First-principles data

## gas-phase abstraction Rh(EtCp)(cod) + H → Rh(cyclo[C(CH2CH2)CHCHCHCH])(cod) + H2, cod: 1,5-cyclooctadiene
PW6B95-D3(BJ)//ωB97X-D3(BJ) results
remark: the same calculation in ωB97M-V missed its lab check on activation energies
activation enthalpy at 298 K (from separated reactants, doublet path): 28.1 kJ/mol

## cubic ScAl (Pm3̄m, No. 221), free-standing 1.86 nm thick (100) film, 11 atomic planes thick, aluminum outermost on each side
r²SCAN results
relaxed interlayer spacing (layers 1 and 2 from the top): 1.531 Å
relaxed interlayer spacing (layers 2 and 3 from the top): 1.709 Å
relaxed interlayer spacing (layers 3 and 4 from the top): 1.714 Å

## shorted FeCAP made of (001)-oriented Pca21 Hf₀.₅Zr₀.₅O₂ and Mo(110) electrodes, 8 cation planes thick, ordered alloy, bcc Mo strained to fit the film, abrupt single-domain model, polarization counted from cubic fluorite, with Ru in place of the metal of the electrode's first plane at its top interface, at the bottom electrode
RPBE on r²SCAN+rVV10 geometries results
remark: the same calculation in r2SCAN+rVV10 missed its lab check; an electrode reconstructed; includes any change in the interface's bonding
change in the electron barrier on polarization switching (pointing away from the electrode minus toward it): 0.21 eV

## amorphous In-Ga-Zn oxide (In:Ga:Zn = 1:3:6), random atom, defect-free
r²SCAN ΔSCF results
remark: not checked against measurements; a learned potential made the glass
core-level O 1s binding-energy shift (relative to its element's mean in the defect-free film, mean over the 6 sites where it's bonded to 1 In and 3 Zn): -0.34 eV
core-level O 1s binding-energy shift (relative to its element's mean in the defect-free film, mean over the 3 sites where it's bonded to 4 Zn): -0.04 eV
core-level Zn 2p binding-energy shift (relative to its element's mean in the defect-free film, mean over 16 sites): 0.05 eV
core-level Zn 2p binding-energy shift (relative to its element's mean in the defect-free film, lowest of 16 sites): -0.52 eV
core-level Zn 2p binding-energy shift (relative to its element's mean in the defect-free film, highest of 16 sites): 0.60 eV
scatter (1σ) of the core-level Zn 2p binding-energy shift (over 16 sites): 0.32 eV